DFT results

| crystal | functional | remark | result |
|---|---|---|---|
| hexagonal MoSe2(0001)/trigonal Mg4Ta2O9(0001) stack | r2SCAN+rVV10 | - | work of separation per unit area 0.41 J/m^2; shortest interatomic distance across the interface 2.86 Å; interface dipole -0.04 eV |
| interface between TiSi and Si(111), with Se segregated at the interface | r2SCAN with HSE06 band edges | this method failed its lab check | electron Schottky barrier 0.31 eV; hole Schottky barrier 0.81 eV |
| cubic BP(110)/o-Zr3N4(100) heterojunction | r2SCAN+rVV10 with HSE06 band edges | - | valence band lineup (film measured from the substrate) 0.59 eV; conduction band lineup (film measured from the substrate) 0.59 eV |
| PdSe2 monolayer supported on Sb(0001) | r2SCAN+rVV10 with HSE06 band edges | this method failed a lab check: a barrier's change between two contacts, against spectra | electron Schottky barrier 0.787 eV; hole Schottky barrier 1.458 eV |
| monoclinic Cu6Sn5(100)/cubic perovskite KTaO3(110) stack | r2SCAN+rVV10 | this method failed a lab check: work of separation | work of separation per unit area 0.69 J/m^2 |
| PbZr0.25Hf0.75O3/YScO3 interface on a (001) Sr0.5Pb0.5Hf0.5Ti0.5O3 substrate | a dielectric-dependent hybrid + spin-orbit coupling | this method failed a lab check: barrier for electrons | conduction band lineup (second layer measured from the first layer) 2.887 eV |
| Pm-3m NdZn(110) on Fm-3m HgPo(110) | r2SCAN+rVV10 | - | work of separation per unit area 2.29 J/m^2; shortest interatomic distance across the interface 2.69 Å; contact potential difference V_CPD -1.41 eV |
| Al0.6875Ga0.3125P/GaAs interface on a (110) GaAs substrate | HSE06 + spin-orbit coupling | - | conduction band lineup (second layer measured from the first layer) 0.030 eV; valence band lineup (first layer measured from the second layer) -0.723 eV; theoretical band gap of the first layer 1.997 eV; theoretical band gap of the second layer 1.304 eV |